Calculated properties

At the WC level, V$_{2}$TiTaSi$_{2}$ [P4mm] (remark: doubtful: it includes the strain energy of another functional's geometry) shows an excess enthalpy over a mechanical mixture of P4/nmm TaVSi and P4/nmm TiVSi of -17.10 meV/atom.